Simulation summary

rhombohedral Cd3HgSTe3 in R3m
functional: PBEsol
density of states within about 0.2 eV of the Fermi level: 0.447 states/eV per atom

tetragonal Sc3Ni2Al in P4/mmm
functional: HSE06
density of states within about 0.2 eV of the Fermi level: 0.451 states/eV per atom
shear modulus (Hill average): 57.70 GPa
Young's modulus (Hill average): 145.1 GPa
elastic constant C13: 66.45 GPa
elastic constant C33: 159.5 GPa
elastic constant C44: 60.52 GPa